[HSE06 hybrid DFT] AgCrSrTe3 (space group P2_1/m), (0 1 0) face, thickness t = 8.4 Å: computed band gap = 0.54 eV
[AM05] Al2C2Ti3W (space group P3m1), Ag replacing Ti (Ag_Ti) (site 2 of 3), 1 in every 12 substituted: density of states within about 0.4 eV of the Fermi level = 0.458 states/eV per atom
[SevenNet-0 (machine-learned potential)] Y3Cu4Ge4 (space group Immm): volume = 17.8 Å³/atom
[r2SCAN meta-GGA] HfSiW (space group Pnma), As replacing Si (As_Si), 1 in every 8 substituted: density of states within about 0.4 eV of the Fermi level = 0.403 states/eV per atom
[r2SCAN meta-GGA] CaLa2O6Zr (space group R-3), (11-20) face, thickness t = 6.0 Å: surface energy = 0.95 J/m2
[GW (G₀W₀@r2SCAN)] Th2S3-type Ti2O3 (space group Pnma): computed widest gap near the Fermi level = 1.614 eV, computed gap between filled and empty levels = 0.692 eV; vs measured: Ti2O3 (R-3c): band gap = 0.1 eV
[HSE06 hybrid DFT] Ga5P3Sb2 (space group Imm2), Sn replacing P (Sn_P) (site 1 of 2), 1 in every 9 substituted: computed widest gap near the Fermi level = 0.811 eV, computed gap between filled and empty levels = 0.000 eV
[DFT-LDA] stannite-type Cu2S4SnZn, Mo replacing Zn (Mo_Zn), 1 in every 5 substituted (remark: doubtful: the moment doesn't fit the electron count, so bands are partly filled on this k-mesh): computed gap between filled and empty levels = 0.000 eV
[r2SCAN meta-GGA] IrPTe (space group Pbca), (0 0 1) face, thickness t = 6.1 Å: surface energy = 0.69 J/m2
[BEEF-vdW] CeP2 (space group P2_1/c), (0 1 0) face, thickness t = 6.2 Å: net magnetic moment = 0.17 μB/atom
[GGA-PBEsol] CoCu2Ni (space group R-3m): elastic constant C12 = 148.7 GPa, elastic constant C13 = 111.7 GPa, elastic constant C33 = 351.6 GPa, elastic constant C44 = 68.39 GPa, largest spin moment on one atom = 1.595 μB, Poisson's ratio (Hill average) = 0.316
[r2SCAN meta-GGA] BaCuSn3 (space group I4mm): density of states within about 0.2 eV of the Fermi level = 0.238 states/eV per atom
[HSE06 hybrid DFT] CaCl6CsSb (space group P312), (11-20) face, thickness t = 3.5 Å: surface energy = 0.19 J/m2
[GGA-PBEsol] Cd2Mg2S3Se (space group Amm2): volume = 24.5 Å³/atom
[r2SCAN meta-GGA] NaCl-type InTe, Sn replacing In (Sn_In), 1 in every 16 substituted: density of states within about 0.4 eV of the Fermi level = 0.430 states/eV per atom
[r2SCAN meta-GGA] C2HfN2Nb3 (space group Cm), (0 1 0) face, thickness t = 7.7 Å: surface energy = 3.04 J/m2